DFT results

With PBE0-D3(BJ) on r2SCAN+rVV10 geometries, we obtain for the reaction Si-O + H2O → Si-OH + H-O of one molecule with one Si-O bond in amorphous Si4O5N2 (at one 1.61 Å bond picked as typical, with the attacked Si bonded to 3 O and 1 N, and the leaving O to 2 Si at an angle of 149° to the bond) (remark: not checked against measurements; a learned potential made the glass) an encounter complex energy relative to the infinitely separated molecule and glass of -0.07 eV.
With HSE, we obtain for Lu3Ge4 in No. 63 (crystal structure from r²SCAN, cell edges a, b, c in order of increasing length) a (ρ₀λ)_a, constant mean free path of 22.2 ×10⁻¹⁶ Ω m², a b-axis ρ₀λ figure of merit in the constant-mean-free-path approximation of 35.8 ×10⁻¹⁶ Ω m², a (ρ₀λ)_c, constant mean free path of 26.0 ×10⁻¹⁶ Ω m² and a ratio λ/⟨σ⟩ of mean free path to direction-averaged conductivity (constant λ) of 26.9 ×10⁻¹⁶ Ω m².
Calculations on the aqueous cleavage of the Si-O bond of Si((CH2)3NH2)(OH)2-OSiH3 (a cluster model of a low-k film or a silane's monolayer) by water (in neat water with 3 additional explicit waters, associative route) with ωB97M-V/C-PCM//B3LYP-D4 (remark: this method missed its lab check) yield a maximum Gibbs energy rise from the reactants or any minimum to a later transition state at 25 °C of 63.3 kJ/mol and a lg(k/s⁻¹) per bond from Eyring theory in pure H2O at 25 °C of 1.7.
With detailed balance with unit sticking on optB88-vdW//rev-vdW-DF2, we obtain for MoOI adsorbed on Mo/Si-terminated tetragonal MoSi2(110) (remark: the same calculation in rev-vdW-DF2 missed its lab check on binding energies) a log10 of the rate constant for desorption in s⁻¹ at 200 °C of -39.5, a log10 of the rate constant for desorption in s⁻¹ at 300 °C of -29.3 and a log10 of the rate constant for desorption in s⁻¹ at 400 °C of -22.2.
With r²SCAN, we obtain for near-interfacial V_O in an amorphous HfO2/In3GaZn2O8 bilayer, both layers amorphous (interface 1, depth 6.4 Å into a-In3GaZn2O8, CN(Ga) = 1, CN(In) = 2, CN(Zn) = 1) (remark: one site in one model; a metastable level in HSE06; the glass itself may hold the carrier; not converged with the cell's size; the same calculation in HSE06 missed its lab check) an E(+1/0) − E_V, with E_V of amorphous In3GaZn2O8 of 1.08 eV.
Calculations on the reaction of adsorbed AlH3Cl with adsorbed MoO2Cl to form adsorbed MoHO2Cl and AlH2Cl on Mo(110) with optB88-vdW//rev-vdW-DF2 (remark: the same calculation in rev-vdW-DF2 missed its lab check; a bond is so stretched that an adsorbate may be little more than its pieces; the barrier may be far too high, as the path may not begin at the reactant's lowest pose; the path may not begin at the reactant's pose; only an estimate, as no saddle converged) yield an energy barrier measured from the isolated adsorbed reactants of 1.09 eV.
Calculations on wurtzite AlN with 8.33% Sc on the cation sublattice ((0001) thin film under -2% biaxial strain, one quasirandom Al44Sc4N48 supercell) with r2SCAN+rVV10 yield a calculated density of 3.400 g/cc, an effective IR-active phonon frequency for E ⊥ c of 689 cm⁻¹ and a c-axis effective polar phonon wavenumber of 621 cm⁻¹.
Calculations on the gas-phase ion-pair formation e⁻ + c-C4H7F → C4H6F⁺ (SMILES F[C]1CCC1) + H⁻ + e⁻ (parent molecule: fluorocyclobutane) with ωB97M-V//ωB97X-D3(BJ) (remark: not checked against measurements) yield a thermochemical threshold E_th(0 K) of 10.43 eV.
Calculations on the jump of one solute W atom into a neighboring Cu vacancy in Cu in Fm-3m (2.53 Å jump with fractional vector 0, 0.5, 0.5) with r²SCAN (remark: not checked against measurements) yield a saddle-point energy relative to the initial state of 0.86 eV.
With HSE, we obtain for B on Si's site next to N on O's site in alpha-quartz SiO2 in P3221 (charge 0, spin 1, about C1 symmetry, nucleus: O with 1 B at 1.42 Å and 1 Si at 1.60 Å, 2.43 Å from the atom with the most spin) (remark: the ground state is unsure; HSE06, which gave the structure, may spread the hole too far) an oxygen-17 hyperfine interaction tensor eigenvalue closest to zero of -2.22 MHz, a ¹⁷O principal hyperfine coupling constant (middle by magnitude) of -2.45 MHz, an oxygen-17 hyperfine interaction tensor eigenvalue farthest from zero of -10.7 MHz and a core contribution to the ¹⁷O Fermi contact term of 2.21 MHz.
Calculations on atomic F adsorbed on Si(111), with one F on each top Si atom (coverage of 0.87 nm⁻²) with r2SCAN+rVV10 (remark: an idealized termination; a bond of the surface opens) yield an adsorption-induced deformation energy of the surface of 2.43 eV, an adsorbate-surface interaction energy E_int at the adsorbed geometry of -5.98 eV, a non-local van der Waals contribution to the adsorption energy of -0.08 eV, an adsorption-induced change in zero-point energy of 0.07 eV and a harmonic wavenumber of the highest-frequency adsorbate mode of 835 cm⁻¹.
Calculations on a (001) superlattice of anatase TiO2 and ZrO2 (3 and 1 cation planes in turn, stress-free, space group P21, the ideal anatase cell's axes a ≤ b) with LDA (remark: the same calculation in PBEsol on the r2SCAN+rVV10 structure missed its lab check) yield an ε_∞,aa of 6.30, a relative permittivity at optical frequencies for E ∥ b of 6.30 and a cc component of the high-frequency dielectric tensor ε_∞ of 5.62.
Calculations on 2H-phase WSe2 (P63/mmc) with 4.17% Nb-for-W substitution (dopant concentration 6.7×10²⁰ cm⁻³) (bulk layered host at its undoped r2SCAN+rVV10 lattice constants, regularly spaced neutral dopants, without spin-orbit effects) with HSE06 on r2SCAN+rVV10 geometries (remark: this method missed its lab check; the sampled k-points may miss some valleys) yield a hole conductivity effective mass of 0.780 m_e and a Drude plasma frequency of 1.09 eV.
Calculations on the gas-phase dissociative electron attachment e⁻ + TiCl3(OiPr) → TiCl2(OiPr) + Cl⁻ with r2SCAN-D4//ωB97X-D3(BJ) (remark: not checked against measurements) yield a thermochemical threshold E_th(0 K) of 0.74 eV.
Calculations on an extra Al atom in borophosphosilicate glass with three B and two P to 14 Si (mean over cells' lowest sites) with PBEsol on r2SCAN geometries (remark: not checked against measurements; the glass is a bond-switching model) yield a charge-state transition level (+3/+1) referenced to the VBM of 0.56 eV and a charge-state transition level (+1/0) referenced to the VBM of 3.43 eV.
Calculations on an O atom (bonded to 1 In and 2 Zn; 3.54 Å from the defect) at an O vacancy holding one H (charge -1; as H on metal; the missing O was bonded to 2 In and 1 Zn; nearest metals In at 1.4 Å, In at 2.4 Å, Zn at 2.6 Å, Ga at 3.1 Å and In at 3.7 Å) in amorphous InGaZnO4 of low density (4.75 g/cm³) with r²SCAN (remark: not checked against measurements; a learned potential made the glass; metals trap two of the electrons, and in HSE06 such forms are almost never as stable as charge +1; without the cell's charged background, about 0.2 eV higher per unit of positive charge; with the core hole its sign may differ) yield an initial-state O 1s core-level binding energy shift relative to the O average in the defect-free film of -0.61 eV and an initial-state O 1s core-level shift (CLS) from the same atom's binding energy in the pristine structure of -0.08 eV.